1. Sr2CoCuSn4 [Amm2]: r²SCAN 3d orbital population per Co atom (occupied states) 7.9, EF-referenced center of mass of the occupied Co 3d partial DOS -1.90 eV, 3d orbital population per Cu atom (occupied states) 9.8, EF-referenced center of mass of the occupied Cu 3d partial DOS -3.27 eV, 5s orbital population per Sn atom (occupied states) 1.5, EF-referenced center of mass of the occupied Sn 5s partial DOS -7.43 eV